a regular As-As bond near the interface of Al2O3 on As-terminated GaAs(001), 1.0 Å into the GaAs from interface 1, the upper As-terminated (001) face of GaAs against Al2O3, total charge 0, reaction: among the atoms of As-As + HF, a step that breaks As-H and forms As-H | RPBE (remark: one path at one site in one model; a more direct path may be much lower; not checked against measurements) | energy of the transition state with respect to the neutral site plus free HF 0.26 eV
regular Hf-O bond near the interface of HfO2-covered Ge(001), 1.8 Å into the amorphous HfO2 from interface 1, the upper (001) face of Ge against HfO2, total charge 0, reaction: among the atoms of Hf-O + HF, a step that breaks O-Hf, O-Hf, O-Hf, O-Hf, Hf-O and O-H and forms O-Hf and O-H | DFT-r2SCAN (remark: one path at one site in one model; a more direct path may be much lower; not checked against measurements) | energy of the transition state with respect to the neutral site plus free HF 0.20 eV